Calculated properties

When the reaction [TaO(OH)3(H2O)2] + C7H5NO4 ⇌ [Ta(C7H3NO4)(OH)3(H2O)] + 2 H2O in aqueous solution (ligand, in any protonation state: dipicolinate) is calculated with ωB97M-V/C-PCM//B3LYP-D4 with no outer waters (remark: not checked against measurements, and ωB97M-V/SMD's mean absolute error on binding constants is 8.1 log units), the decadic logarithm of K_eq at 25 °C is 17.4.
We ran LC-ωPBE-D3(BJ)/SMD//B3LYP-D4 with no outer waters on the reaction [TaO(OH)3(H2O)2] + C2H5NO2 ⇌ [TaO(C2H4NO2)(OH)2(H2O)] + 2 H2O in aqueous solution (ligand, in any protonation state: glycinate) (remark: not checked against measurements, and ωB97M-V/SMD's mean absolute error on binding constants is 8.1 log units) and found that its decadic logarithm of K_eq at 25 °C is 7.2.
We ran ωB97M-V/C-PCM//B3LYP-D4 with no outer waters on the reaction of [TiO(H2O)5]²⁺ with C5H8O2 in water to give [Ti(C5H7O2)(OH)(H2O)3]²⁺ and 2 H2O (ligand, in any protonation state: acetylacetonate) (remark: not checked against measurements, and ωB97M-V/SMD's mean absolute error on binding constants is 8.1 log units) and found that its decadic logarithm of K_eq at 25 °C is 3.3.
When the aqueous equilibrium [Hf(H3SiO4)(OH)3(H2O)2] + H4SiO4 ⇌ [Hf(H3SiO4)2(OH)2(H2O)2] + H2O (ligand, in any protonation state: silicate) is calculated with ωB97M-V/SMD//B3LYP-D4 with 12 explicit outer waters (remark: not checked against measurements, and ωB97M-V/SMD's mean absolute error on binding constants is 1.8 log units), the decadic logarithm of K_eq at 25 °C is 4.7 and the Δ_rG° at 25 °C is -26.7 kJ mol⁻¹.